Calculated properties

r2SCAN on HSE06 geometries run on diamond (carbon), substitutional mercury, charge -1, spin 1/2, about C3v symmetry, nucleus: C with 4 C at 1.52 to 1.55 Å, 5.39 Å from the atom with the most spin, mean of 3 alike (remark: in a test radical the isotropic part was over 25% off the all-electron value) finished: isotropic ¹³C hyperfine coupling constant = 14.2 MHz, ¹³C anisotropic hyperfine parameter b (A∥ = a + 2b) = 1.59 MHz